Computed values

formula	space group	case	functional	remark	defect formation energy with EF halfway between the VBM and CBM [eV]
In3GaO6	R-3	Ga on In's site, in the growth that favours it most	r2SCAN with HSE06 band edges	-	0.57
Mg2NF	I41/amd	O on F's site, in the growth that favours it most	r2SCAN with HSE06 band edges	further charges may be stable	1.06
kyanite-type Al2GeO5	P-1, triclinic	Sb_Ge, 2i, frac. coords. 0.21 0.7 0.07, growth conditions minimizing the defect's E_form	r2SCAN with HSE06 band edges	-	1.68
Bi2WO6	Pca21	Cr on W's site, in the growth that favours it most	r2SCAN with HSE06 band edges	-	1.11
cubic perovskite BaZrO3	-	H_i, Δμ at the growth limit of lowest defect ΔHf	r2SCAN with HSE06 band edges	-	0.80
In7GaP8	F-43m	Mn on Ga's site, in the growth that favours it most	r2SCAN+rVV10 with HSE06 band edges	-	0.67
SrSn3S4 (strontium tin sulfide)	Pm, monoclinic	Gd_Sn, under growth conditions most conducive to the defect, on the 1a site at (0.21, 0, 0.51)	r2SCAN+rVV10 with HSE06 band edges	further charges may be stable	0.79
BaNdGaO4 (barium neodymium gallium oxide)	P212121, orthorhombic	Nd_Ba, Δμ at the growth limit of lowest defect ΔHf	r2SCAN with HSE06 band edges	further charges may be stable	0.16
MgHf2O5 (magnesium hafnium oxide)	Cmcm, orthorhombic	O_i, Δμ at the growth limit of lowest defect ΔHf	r2SCAN with HSE06 band edges	-	1.42
ordered Hf0.25Zr0.75O2	I-42m, tetragonal	V_Hf, Δμ at the growth limit of lowest defect ΔHf	r2SCAN with HSE06 band edges	-	1.43
BaTaF7 (barium tantalum fluoride)	Pa-3, cubic	La_Ba, 4b lattice site, (x, y, z) = (0.5, 0.5, 0.5), growth limit where this defect forms most easily	r2SCAN with HSE06 band edges	further charges may be stable	-1.91
Ca4Al2Si2O11	C2, monoclinic	N_O, growth environment most conducive to this defect, lattice site 4c (0.02, 0.79, 0.75)	r2SCAN with HSE06 band edges	-	0.99
BiNbO4 (bismuth niobium oxide)	P-1, triclinic	Cl_O, 2i, frac. coords. 0.49 0.1 0.32, growth conditions minimizing the defect's E_form	r2SCAN with HSE06 band edges	further charges may be stable	1.04
Ag3Cu3P2S8	P1	Mn on Cu's site, site 1a at 0.49 0.86 0.75, in the growth that favours it most	r2SCAN with HSE06 band edges	-	1.00
Al4SiO8	C2/m, monoclinic	Ti_Al, 4i, frac. coords. 0.24 0 0.64, growth conditions minimizing the defect's E_form	r2SCAN with HSE06 band edges	-	0.40
HfZrO4	P21	N on O's site, site 2a at 0.43 0.14 0.37, in the growth that favours it most	r2SCAN with HSE06 band edges	further charges may be stable	1.56